Crystal & System & Method & Remark & O-H bond distance [Å] & O-Cr bond distance [Å] & H-bond distance as acceptor, measured to the H on the donor O [Å] & H···A contact length of the donated hydrogen bond (A = O) [Å] & Height above the topmost non-hydrogen atom of the adsorbate-free surface [Å] \\
\hline
(101)-oriented α-cristobalite SiO2 with a single-silanol surface concentration of 4.9 × 10¹⁴ cm⁻² & O atom (in CrHO3; bonded to H and Cr; accepting an H bond from O, donating an H bond to O) of the adsorbed product of the step O-CrO2Cl* + H2O → O-CrO2(OH)* + HCl (earlier: CrO2Cl2 binds at O-H and loses Cl as HCl), coverage = 0.61/nm2 & r2SCAN+rVV10 & the product may have lower forms & 0.99 & 1.75 & 1.76 & 1.69 & 1.3 \\